DFT results

tetragonal Sr2GeAs4 (I-42d, no. 122)
functional: r²SCAN
compression modulus: 40 GPa

rhombohedral SnAs7 (R-3m, no. 166)
functional: r2SCAN+rVV10
volumetric mass density: 5.84 g/cm³
decomposition energy (negative if stable): 23 meV/atom
cohesive energy of the solid: 3.12 eV atom⁻¹
N(EF): 0.27 per eV per atom